Simulation summary

[r²SCAN+rVV10 + transition-state theory with a kT/h prefactor] an O vacancy near the interface of GeO2 on Ge(001), 0.6 Å into the amorphous GeO2 from interface 1, total charge 0, reaction: among the atoms of Ge-Ge + HCl, a step that breaks Ge-Ge and O-H and forms Ge-Cl, Ge-O, Ge-H and Ge-O (remark: one path at one site in one model; a more direct path may be much lower; may include a change elsewhere in the stack; not checked against measurements): log10 of the zero-point-corrected forward rate per second (at 125 °C) = 9.5, log10 of the zero-point-corrected forward rate per second (at 400 °C) = 11.1, log10 of the zero-point-corrected reverse rate per second (at 125 °C) = -12.3, log10 of the zero-point-corrected reverse rate per second (at 400 °C) = -1.8
[RPBE//r²SCAN+rVV10] AlN(10-10), with one NH2 on each top Al and one H on each top N, reaction N-H* + SiCl4 → N-SiCl3* + HCl (first ligand exchange), 0.93 nm² cell (remark: r2SCAN+rVV10 missed its lab check on barriers; the saddle may be that of another motion): activation barrier (from the adsorbed state) = 0.44 eV, transition-state energy (relative to the separated reactants) = 1.03 eV, reverse barrier (from an intermediate) = 0.49 eV, overall barrier (largest rise from any state to a later one, desorption included) = 1.03 eV
[LAK on r²SCAN geometries] amorphous In-Ga oxide (In:Ga = 1:1), O atom (bonded to 1 In and 2 Ga; 3.24 Å from the defect) at an O vacancy (charge +2; the missing O was bonded to 1 In and 2 Ga; nearest metals Ga at 2.2 Å, Ga at 2.3 Å, In at 2.5 Å, Ga at 2.8 Å and Ga at 3.6 Å) (remark: such values missed their lab check; a learned potential made the glass): quadrupole coupling C_Q of ¹⁷O = 4.54 MHz
[HSE06-D3//r²SCAN+rVV10] NH2 on 4H-SiC(000-1) terminated by one H atom per surface C atom, adsorbed as the whole molecule, 1.02 per square nanometre (remark: not checked against measurements; at best metastable, as a reacted form is lower in r2SCAN+rVV10; a bond of the surface opens): adsorption energy (negative if bound) = -0.35 eV
[r2SCAN] ZrC (Fm-3m, No. 225), vacancy-mediated migration of Ni, substituting for Zr, as a complex with a vacant Zr site: Bader charge of Ni (in the lowest state) = 0.35 e, magnetic moment of Ni (in the lowest state) = 0 μB, relaxation volume (in the lowest state) = 3.0 Å³, shortest Ni-C distance (in the lowest state) = 1.78 Å
[PBE0-D3(BJ)//ωB97X-D3(BJ)] gas-phase dissociative electron attachment e⁻ + MnCp(CO)2(PH3) → MnCp(CO)2⁻ + PH3 (remark: not checked against measurements; the double hybrid and the other functionals disagree): thermochemical threshold energy at 0 K = 0.14 eV
[HSE06 ΔSCF on r²SCAN geometries] rutile GeO2 (P42/mnm, No. 136), complex formed by As incorporated on the Ge sublattice and Ga incorporated on the Ge sublattice, charge 0, atom: Ga with 6 O at 1.92 to 1.97 Å, part of the defect (remark: such values missed their lab check, which had only other elements): core-level Ga 2p binding-energy shift (relative to Ga on Ge's site at charge -1) = 0.48 eV
[HSE06 on r²SCAN geometries] amorphous phase of In-Ga-Zn-O with 1:2:1 cation stoichiometry, Zn atom (bonded to 5 O; 3.78 Å from the defect) at an O vacancy holding one H (charge +1; as H on metal; the missing O was bonded to 1 In and 2 Ga; nearest metals Ga at 1.9 Å, In at 2.1 Å, Ga at 2.4 Å, Zn at 2.8 Å and In at 3.6 Å) (remark: such values missed their lab check; a learned potential made the glass; the sign means little, as η is near 1): quadrupole coupling C_Q of ⁶⁷Zn = -10.4 MHz